Computed values

Compound & Space group & System & Theory & Remark & Net spin on the atom (in its Voronoi cell) [electrons] \\
\hline
diamond cubic elemental silicon & Fd$\bar{3}$m & Re interstitial defect, charge -1, spin 1, about Td symmetry, nucleus: Si with 4 Si at 2.35 to 2.38 Å and 1 Re at 2.71 Å, 2.71 Å from the atom with the most spin, mean of 6 alike & PBEsol on HSE06 geometries & sensitive to the k-mesh & 0.020 \\
monoclinic hafnium dioxide & - & F-F pair (F$_{O}$–F$_{i}$), charge -1, spin 1/2, on the O site with 3 Hf at a mean 2.08 Å, about C1 symmetry, nucleus: Hf with 6 O at 2.12 to 2.23 Å and 2 F at 2.30 to 2.65 Å, with the most spin & r²SCAN on HSE06 geometries & - & 0.284 \\